Computed values

double perovskite NiMnIn2O6 by r²SCAN+U => Ni a-axis RMS displacement at 298 K 0.062 angstrom, root mean square displacement (RMSD) of Ni along the crystallographic b axis at 298 K 0.059 angstrom, u_rms of Ni along c at 298 K 0.061 angstrom, Mn a-axis RMS displacement at 298 K 0.055 angstrom, root mean square displacement (RMSD) of Mn along the crystallographic b axis at 298 K 0.054 angstrom, u_rms of Mn along c at 298 K 0.057 angstrom
Cu2MnGaSe4 in I-42m by r²SCAN => u_rms of Se along c at 298 K 0.107 angstrom, root mean square atomic displacement (Se, ⊥ c, 298 K) 0.107 angstrom
perovskite NaNiF3 by r²SCAN+U => Na a-axis RMS displacement at 298 K 0.109 angstrom, root mean square displacement (RMSD) of Na along the crystallographic b axis at 298 K 0.131 angstrom, u_rms of Na along c at 298 K 0.116 angstrom, Ni a-axis RMS displacement at 298 K 0.073 angstrom, root mean square displacement (RMSD) of Ni along the crystallographic b axis at 298 K 0.075 angstrom, u_rms of Ni along c at 298 K 0.077 angstrom
LaBiAl2O6 in Imm2 by r²SCAN => Al a-axis RMS displacement at 298 K 0.060 angstrom, root mean square displacement (RMSD) of Al along the crystallographic b axis at 298 K 0.058 angstrom, u_rms of Al along c at 298 K 0.064 angstrom, O a-axis RMS displacement at 298 K 0.081 angstrom, root mean square displacement (RMSD) of O along the crystallographic b axis at 298 K 0.076 angstrom, u_rms of O along c at 298 K 0.079 angstrom
KNaSmNbO5 in P4/nmm by r²SCAN => u_rms of Nb along c at 298 K 0.067 angstrom, root mean square atomic displacement (Nb, ⊥ c, 298 K) 0.070 angstrom, u_rms of O along c at 298 K 0.113 angstrom, root mean square atomic displacement (O, ⊥ c, 298 K) 0.091 angstrom
orthorhombic CuS in Cmcm by r²SCAN => Cu a-axis RMS displacement at 298 K 0.130 angstrom, root mean square displacement (RMSD) of Cu along the crystallographic b axis at 298 K 0.129 angstrom, u_rms of Cu along c at 298 K 0.163 angstrom, S a-axis RMS displacement at 298 K 0.114 angstrom, root mean square displacement (RMSD) of S along the crystallographic b axis at 298 K 0.113 angstrom, u_rms of S along c at 298 K 0.091 angstrom
Sr3InRhO6 in R-3c by r²SCAN => u_rms of Sr along c at 298 K 0.078 angstrom, root mean square atomic displacement (Sr, ⊥ c, 298 K) 0.073 angstrom, u_rms of In along c at 298 K 0.059 angstrom, root mean square atomic displacement (In, ⊥ c, 298 K) 0.070 angstrom, u_rms of Rh along c at 298 K 0.052 angstrom, root mean square atomic displacement (Rh, ⊥ c, 298 K) 0.057 angstrom
Ba2YInTe5 in Cmc21 by r²SCAN+rVV10 => In a-axis RMS displacement at 298 K 0.118 angstrom, root mean square displacement (RMSD) of In along the crystallographic b axis at 298 K 0.137 angstrom, u_rms of In along c at 298 K 0.126 angstrom, Te a-axis RMS displacement at 298 K 0.111 angstrom, root mean square displacement (RMSD) of Te along the crystallographic b axis at 298 K 0.118 angstrom, u_rms of Te along c at 298 K 0.119 angstrom
RuAsP in Pmn21 by r²SCAN => P a-axis RMS displacement at 298 K 0.063 angstrom, root mean square displacement (RMSD) of P along the crystallographic b axis at 298 K 0.056 angstrom, u_rms of P along c at 298 K 0.058 angstrom
Cu4HfTe4 in I-42m by r²SCAN+rVV10 => u_rms of Cu along c at 298 K 0.113 angstrom, root mean square atomic displacement (Cu, ⊥ c, 298 K) 0.121 angstrom, u_rms of Hf along c at 298 K 0.076 angstrom, root mean square atomic displacement (Hf, ⊥ c, 298 K) 0.081 angstrom, u_rms of Te along c at 298 K 0.098 angstrom, root mean square atomic displacement (Te, ⊥ c, 298 K) 0.099 angstrom
SnO(SeO3) in Ima2 by r²SCAN => Sn a-axis RMS displacement at 298 K 0.070 angstrom, root mean square displacement (RMSD) of Sn along the crystallographic b axis at 298 K 0.083 angstrom, u_rms of Sn along c at 298 K 0.071 angstrom, Se a-axis RMS displacement at 298 K 0.088 angstrom, root mean square displacement (RMSD) of Se along the crystallographic b axis at 298 K 0.082 angstrom, u_rms of Se along c at 298 K 0.088 angstrom
d-type KCuF3 by r²SCAN => u_rms of K along c at 298 K 0.120 angstrom, root mean square atomic displacement (K, ⊥ c, 298 K) 0.125 angstrom, u_rms of Cu along c at 298 K 0.076 angstrom, root mean square atomic displacement (Cu, ⊥ c, 298 K) 0.086 angstrom, u_rms of F along c at 298 K 0.122 angstrom, root mean square atomic displacement (F, ⊥ c, 298 K) 0.129 angstrom